{"formula": "BaY2Ag3(110) surface", "sg": "P4/mmm", "case": "10.5 Å thick film", "xc": "r2SCAN", "surface energy [J/m2]": 0.80}
{"formula": "SrNiAl2(11-20) surface", "sg": "R-3m", "case": "10.4 Å thick film", "xc": "OFR2", "remark": "doubtful: it includes the strain energy of another functional's geometry", "surface energy [J/m2]": 1.14}
{"formula": "Rb2NaZrOF5(100) surface", "sg": "I4mm", "case": "9.2 Å thick film", "xc": "r2SCAN", "surface energy [J/m2]": 0.40}
{"formula": "ZrCuGe(001) surface", "sg": "P4/nmm", "case": "13.3 Å thick film", "xc": "r2SCAN", "surface energy [J/m2]": 1.95}
{"formula": "TiVMoCo(110) surface", "sg": "F-43m", "case": "8.4 Å thick film", "xc": "HISS", "remark": "doubtful: it includes the strain energy of another functional's geometry", "surface energy [J/m2]": 3.08}
{"formula": "KCuO2(100) surface", "sg": "Cmcm", "case": "11.2 Å thick film", "xc": "PET-MAD-S 1.6 (machine-learned potential)", "surface energy [J/m2]": 0.30}
{"formula": "Fe5Co6Al(001) surface", "sg": "Immm", "case": "17.9 Å thick film", "xc": "PET-OMat-S (machine-learned potential)", "surface energy [J/m2]": 2.43}
{"formula": "ZnAl3(110) surface", "sg": "P4/mmm", "case": "4.0 Å thick film", "xc": "r2SCAN", "surface energy [J/m2]": 1.08}
{"formula": "In5P3As2(11-20) surface", "sg": "R-3m", "case": "3.9 Å thick film", "xc": "r2SCAN", "surface energy [J/m2]": 0.50}
{"formula": "MgZrIrAl", "sg": "F-43m", "case": "(110) surface, 9.0 Å film", "xc": "r2SCAN", "surface energy [J/m2]": 1.65}
{"formula": "TiNbO4", "sg": "I41md", "case": "(110) surface, 9.4 Å film", "xc": "SevenNet-l3i5 (machine-learned potential)", "surface energy [J/m2]": 0.75}
{"formula": "W2Si", "sg": "Fddd", "case": "(010) surface, 4.2 Å film", "xc": "HSE06", "remark": "doubtful: it includes the strain energy of another functional's geometry", "surface energy [J/m2]": 2.63}